GW (G0W0 from HSE06) gives zinc-blende BP [F$\bar{4}$3m, no. 216] an onset of strong absorption (10 per μm) of 4.475 eV, a reflectance at 589 nm of 24.11 %, a refractive index at 589 nm of 2.930, an extinction coefficient at 589 nm of 0.000, a refractive index at 193 nm of 4.659 and an extinction coefficient at 193 nm of 1.240. Measurements on BP (F-43m) find a refractive index of 3 (at 632.8 nm, 298 K, Brewster angle).